With r²SCAN, we obtain for W diffusion along the Σ3 (112)[1-10] symmetric tilt grain boundary in fcc Ir (remark: this method missed its lab check) an excess energy of W on a substitutional site over the most favorable W configuration there of 0.00 eV and an energy of the W–vacancy pair on the Ir lattice sites above the W ground-state configuration there of 1.44 eV.